First-principles data

Cs2ZnBr4 (Pnma) | r2SCAN+rVV10 | ρ 4.20 g cm⁻³ | decomposition energy (negative if stable) -18 meV atom⁻¹ | energy of cohesion 2.99 eV/atom
CaF (P4/nmm) | vdW-DF3-opt2 | ρ 2.31 g cm⁻³ | decomposition energy (negative if stable) 53 meV atom⁻¹ | D(E$_{F}$) 0.30 per eV per atom
Mg6Hg5 (Ibam) | DFT-r2SCAN | ρ 8.05 g cm⁻³ | decomposition energy (negative if stable) 35 meV atom⁻¹ | energy of cohesion 1.33 eV/atom | D(E$_{F}$) 0.35 per eV per atom
LiZrS$_{2}$ (No. 166) | r2SCAN+rVV10 | ρ 3.86 g cm⁻³ | decomposition energy (negative if stable) 16 meV atom⁻¹ | energy of cohesion 5.21 eV/atom | D(E$_{F}$) 0.34 per eV per atom